DFT results

K2CmF6 [No. 71] by r²SCAN → Cm-site μ_spin magnitude (incl. SO coupling) 5.38 μB, net spin magnetic moment including spin–orbit interaction 5.83 μB per formula unit